Simulation summary

crystal & case & theory & mean Si-Mo bond length to the surface [angstrom] & mean C-Mo bond length to the surface [angstrom] & mean O-Mo bond length to the surface [angstrom] & average Bader partial charge of the largest surface-bound fragment of a molecule [e] & Δμ$_{z}$ of the cell relative to the uninhibited surface, with z along the outward normal and positive meaning positive end outward [e Å] \\
\hline
pristine Mo(110) & full inhibitor layer of trimethoxy(phenyl)silane (bound by SiPh(OMe)3 → SiC9H13O3* + ½ H2), 1.54 nm² supercell, coverage of 1.3 molecules/nm² & r²SCAN+rVV10 & 3.16 & 2.44 & 2.30 & -1.91 & 1.49 \\